Q: What does r2SCAN+rVV10//rev-vdW-DF2 give for CHCCHCHCHO* → CHCCHCHCO* + H* on Mo(110) (remark: not checked against measurements)?
A: The reaction energy (each species adsorbed separately) is -0.68 eV.

Task: estimate the RPBE//r2SCAN+rVV10 result for the reaction N-H* + CoCp2 → N-Co(C5H5)* + CpH (first ligand exchange) on β-Si3N4(0001) with 6.0 NH2 and 6.0 NH per nm² (1.50 nm² cell) (remark: not checked against measurements; its electronic state is in doubt).
Answer: reaction energy (from the separated reactants to the separated products) 1.66 eV, reaction energy (from the separated reactants to the separated products, at the best site found) 1.83 eV and desorption energy of the gaseous product -0.87 eV

Task: estimate the RPBE//rev-vdW-DF2 result for the reaction MeCpH* → (MeCp)* + H* on Rh(211) (MeCpH: 1-methylcyclopentadiene) (remark: not checked against measurements).
Answer: reaction energy (each species adsorbed separately) -0.20 eV

Q: What does rev-vdW-DF2 give for the reaction COH* → CO* + H* on Al/Rh-terminated RhAl(110) (remark: not checked against measurements)?
A: The reaction energy (each species adsorbed separately) is -1.50 eV.